Calculated properties

With r²SCAN+rVV10, we obtain for a vacancy of Mo beside O on Se's site in free-standing monolayer 2H-MoSe2 (remark: not checked against measurements) a pairing energy (neutral pair from neutral constituents, energy cost of separating the pair) of 0.34 eV.
Calculations on an ordered monolayer of the carboxylic acid C13H26O2 (R-COOH → RCOO* + ½ H2, R = dodecyl) on bare Cu(110) surface with r²SCAN+rVV10 on rev-vdW-DF2 geometries (remark: this kind of calculation missed its lab check) yield a SAM packing density with the lowest energy per adsorbate (3.72 vs 4.46 vs 5.58) of 4.46 molecules/nm².
With rev-vdW-DF2//r²SCAN+rVV10, we obtain for the reaction O-H* + SiH2Me2 → O-SiHMe2* + H2 (first ligand exchange) on hydroxylated monoclinic HfO2(-111), with 2.3 terminal OH and 2.3 bridging OH per nm² (1.31 nm² cell) (remark: r2SCAN+rVV10 missed its lab check on barriers; a higher saddle may lie on the way; other bonds change too) a ΔE‡ relative to the adsorbed reactants of 0.82 eV, an energy of the activated complex with the isolated reactants taken as zero of 0.19 eV, a reverse activation energy relative to the adsorbed products of 0.81 eV and a maximum rise in energy from any state to a later one on the full reaction and desorption profile of 0.82 eV.
Calculations on a substitutional Cu impurity at the Ni site in trinickel silicide (Ni$_3$Si) [Pm$\bar{3}$m, no. 221] (element-rich limits at μ$_i$ = μ$_i$(pure element) or where a vacancy formation energy reaches zero, other compounds neglected) with optB86b-vdW on r²SCAN geometries (remark: not checked against measurements) yield a solution energy of Cu under Ni-rich conditions, relative to bulk Cu of 0.43 eV and a solution energy of Cu under Si-rich conditions, relative to bulk Cu of -0.17 eV.
With r²SCAN ΔSCF, we obtain for a Ga atom (with a share of the trapped electrons; neighbours O at 1.88, 1.90 and 2.03 Å; nearest metal Zn at 2.47 Å; 1.57 Å from the defect) at an O vacancy with one H 3.9 Å away (charge -1; as H on metal; the missing O was bonded to 1 Ga and 3 Zn; the metals nearest to the vacant site are Ga at 1.6 Å, Zn at 1.6 Å, Ga at 2.0 Å, Ga at 3.2 Å and Ga at 3.3 Å) in amorphous In-Ga-Zn oxide (In:Ga:Zn = 1:3:2) (remark: not checked against measurements; a learned potential made the glass; it may ionize in a larger cell; metals trap two of the electrons, and in HSE06 such forms are almost never as stable as charge +1; without the cell's charged background, about 0.2 eV higher per unit of positive charge) a ΔE$_B$(Ga 2p) with respect to the pristine-film Ga average of -0.81 eV.
With DFT (r2SCAN), we obtain for a Si dangling bond (backed by three C) with added SH near the interface of Al2O3 on 4H-SiC(0001) (0.9 Å deep in 4H-SiC, interface 1, Si-face (0001) 4H-SiC/Al$_2$O$_3$) (remark: one site in one model; a lower structure may be missing; the passivant also bonds to other atoms; the passivant doesn't stay bonded at the defect; the defect moves or rebonds away from this site; a nearby site is lower; a lower state of another sort isn't counted; its depth differs with its charge; the same calculation in HSE06 missed its lab check) a +2/0 CTL referenced to the 4H-SiC VBM of 0.17 eV.
With r²SCAN+rVV10, we obtain for a free-standing brookite TiO$_2$ nanosheet with (001) faces and 6 cation layers (indices w.r.t. 9.2×5.4×5.1 Å cell, O swapped for 2 Cl on both sides, 1× per side per 50 Å²) (remark: not checked against measurements) a ⟨d$_{bond}$⟩ in cation layer 1 from the surface (both faces averaged) of 1.903 Å, a ⟨d$_{bond}$⟩ in cation layer 2 from the surface (both faces averaged) of 1.935 Å and a ⟨d$_{bond}$⟩ in cation layer 3 from the surface (both faces averaged) of 1.943 Å.
With LC-ωPBE-D3(BJ)/SMD//B3LYP-D4, we obtain for the aqueous cleavage of the Zn-Se bond of Zn(OH)(H2O)2-SeH (a cluster model of ZnSe) by HCl (3 further explicit waters, etchant at 1 mol/L, its parts already together, a path on which the metal first binds the new group) (remark: this method missed its lab check; the metal has fewer neighbors than in many solids, so may react far more easily than its film; the metal may hold too few waters; ωB97M-V's barriers on metals are below measured ones) an activation free energy at 25 °C (largest rise from the reactants or any earlier minimum) of 57.0 kJ mol⁻¹ and a log10 of the Eyring rate constant per bond (s⁻¹) at 25 °C and 1 M preassociated etchant of 2.8.
Calculations on the reaction Si-H + HBr → Si-Br + H2 of one molecule with one Si-H bond in hydrogenated amorphous silicon-carbon alloy (a-SiC:H) with 42 at.% H (model composition Si$_{40}$C$_{44}$H$_{60}$) (averaged over 3 representative bonds) with r²SCAN+rVV10 (remark: barely checked against measurements; the glass is a bond-switching model; probably about 0.2 eV too low, to judge by coupled cluster on molecules; a higher saddle may lie on the way; at some sites it includes a lasting rearrangement of the glass) yield an E(TS) − E(free molecule) − E(empty glass) of 1.66 eV.
Calculations on the etch step (*Ge)3GeH + CF3(g) → (*Ge)3Ge• + CHF3(g) (CF3• taking H) on hydrogen-terminated germanium (111) with one Ge-H bond per top-layer atom (A$_{cell}$ = 1.25 nm²) with rev-vdW-DF2//r²SCAN+rVV10 (remark: not checked against measurements) yield an adsorption energy ΔE$_{ads}$ of the unreacted species (more negative = more strongly bound) of -0.14 eV, an E$_{rxn}$ (non-interacting products minus non-interacting reactants) of -1.60 eV, an adsorbed product complex energy with respect to the isolated reactants of -1.72 eV and a desorption energy E$_{des}$ of the volatile product of 0.12 eV.
Calculations on Lu-doped tetragonal (P42/nmc) Hf$_{0.5}$Zr$_{0.5}$O$_2$ with Lu on 6.25% of cation sites and compensating vacancies on 1.56% of O sites (on a (001) polar-phase template at -2% epitaxial strain, in its own energetically favored orientation, one Hf$_{15}$Zr$_{15}$Lu$_2$O$_{63}$ quasirandom configuration) with r²SCAN+rVV10 (remark: this method missed its lab check) yield an energy relative to the polar o-phase (Pca2_1) film of 14.3 meV per formula unit.
With PBEsol on HSE06 geometries, we obtain for the complex formed by a Si-on-C antisite defect and a substitutional vanadium impurity at the Si site in 4H-carborundum (4H polytype, charge -1, spin 1, on the quasi-cubic site of C and the quasi-cubic site of Si, about C3v symmetry, nucleus: Si with 4 C at 1.83 to 1.94 Å and 1 V at 2.64 Å, 2.64 Å from the atom with the most spin, mean of 3 alike) a ∫(ρ↑ − ρ↓) dV over the atom's Voronoi cell of 0.038 electrons.
Calculations on the complex formed by a substitutional Ge impurity at the Al site and a N vacancy defect in aluminium nitride (AlN) (total magnetic moment 0 μB for q = +2 and 1 μB for q = +1) with HISS yield a ΔQ (+2/+1) of 2.82 amu^½ Å and a peak atomic displacement for the +2/+1 charge-state pair of 0.38 Å.
With HSE06 (partly with r²SCAN force constants) + T-matrix and Boltzmann transport, we obtain for a substitutional P impurity at the Be site in wurtzite beryllium monoxide [P6$_3$mc, no. 186] (+1 charge state, excluding phonon scattering by free carriers, isotropic average) (remark: the same calculation in r2SCAN missed its lab check on dopants that give free carriers; the defect's scattering is probably a little low; from a small supercell, whose images affect the defect strongly) a number density of defects degrading the 300 K lattice thermal conductivity by 10% of 3.8e+18 per cm³ and a number density of defects degrading the 300 K lattice thermal conductivity by 50% of 4.2e+19 per cm³.
Calculations on boron monophosphide (BP) [F$\bar{4}$3m, no. 216] (sheared along [11$\bar{2}$] on (111), cell otherwise free to relax) with RPBE (remark: the same calculation in r2SCAN missed its lab check; another distortion may set in much earlier; the crystal gives way abruptly) yield an ideal shear strength τ$_{max}$ (first peak of true stress vs. strain) of 26.4 GPa.
With rev-vdW-DF2//r²SCAN+rVV10, we obtain for the reaction Co* + Cl* + Hdmae(g) → Co(dmae)* + HCl(g) (dmae = 2-dimethylaminoethoxide) at a top Co atom (originally bonded to 5 Cl) on CoCl$_2$(10$\bar{1}$4) (1.49 nm² slab cell) (remark: not checked against measurements) an energy change on ligand uptake of -0.45 eV.
With HSE06 on r²SCAN geometries, we obtain for an O atom (bonded to 4 In; 1.79 Å from the defect) at an O vacancy (charge +2; the missing O was bonded to 3 In; nearest metals In at 2.1 Å, In at 2.1 Å, In at 2.7 Å, Zn at 3.0 Å and In at 3.8 Å) in amorphous In-Zn oxide (In:Zn = 5:1) (remark: such values missed their lab check; a learned potential made the glass) a ¹⁷O quadrupole coupling constant (C_Q) of 4.16 MHz.
Calculations on the complex formed by a substitutional Mo impurity at the In site and an interstitial F atom in cubic diindium trioxide (minimum-energy configuration at every charge state) with DD-r²SCAN (remark: not checked against measurements) yield a charge-state +1 relaxation volume, Fermi level pinned to the valence band edge of 1.3 Å^3 and a charge-state +1 relaxation volume, Fermi level pinned to the conduction band edge of 6.9 Å^3.
Calculations on Ge migration by the vacancy mechanism in MoC [P-6m2] (on C's site, paired with a vacancy of C) with RPBE on r²SCAN geometries (remark: not checked against measurements; activation energies built on it missed their lab check) yield an E$_m$ in the (001) plane of 2.58 eV, an upper bound on the 3D migration barrier of 4.75 eV and a maximum saddle-point energy of the dopant-moving jumps, with the lowest dopant–vacancy pair as zero of 2.32 eV.
With DFT (r2SCAN), we obtain for Cr on La's site in hexagonal La2O3 [P-3m1] (net spin 1 μB at charge +2 and 2 μB at charge +1) (remark: such values missed their lab check) an emission FWHM at 0 K for electron capture in charge state +2 of 0.50 eV.
With ωB97M-V/SMD//B3LYP-D4, we obtain for the aqueous cleavage of the Si-O bond of SiH(CH$_3$)$_2$-OSiH$_3$ (a cluster model of a silylated oxide or low-k film) by water (helped by H$_3$PO$_4$) (3 extra explicit H2O, [etchant] = 1 M, associative pathway) (remark: this method missed its lab check) an activation free energy at 25 °C (largest rise from the reactants or any earlier minimum) of 94.3 kJ mol⁻¹, a log10 of the Eyring rate constant per bond (s⁻¹) at 25 °C and 1 M etchant of -3.7 and a log10 k$_{Eyring}$ (second order, per bond, k in L mol⁻¹ s⁻¹, dilute limit, 25 °C) of -3.7.
With DD-r²SCAN, we obtain for S on Si's site next to S on Si's site in diamond cubic Si [Fd-3m] (in its lowest form at each charge) a relaxation volume ΔV$_{rel}$ of the 0 charge state of -1.9 Å^3, a biaxial strain coefficient of the formation energy, (001) plane, tensile strain positive, charge state q = 0 of 15 meV/%, a strain derivative of the defect formation energy for uniaxial stress along [110] (tensile strain positive), charge state 0, minimum over defect orientations of -19 meV/% and a highest slope of formation energy vs. tensile strain among defect orientations, uniaxial stress along [110], charge 0 of 33 meV/%.
Calculations on the band of the Sn-Cl stretch of Cl bonded to Sn (one mode per cell) at the reacting site after the step HfCl4 → HfCl3* + Cl* on uncovered rutile SnO$_2$(110) slab (1.3 nm² per periodic cell) with DFT (PBEsol) (remark: not checked against measurements; the product may have lower forms; less sure, as it couples to atoms that were held; rough, from few k-points) yield an in-plane IR intensity per cell (x + y) of 2.7 km/mol.
Calculations on an ordered monolayer of the alcohol C10H5F17O (R-OH → RO* + ½ H2, R = 1H,1H,2H,2H-perfluorodecyl) on bare W(110) surface (3.54 molecules/nm², 1 per cell) with BEEF-vdW on rev-vdW-DF2 geometries (remark: not checked against measurements) yield a SAM formation energy per molecule vs the unfunctionalized surface and gas-phase precursor (negative if exothermic) of -2.06 eV and a work function of the unfunctionalized surface of 5.06 eV.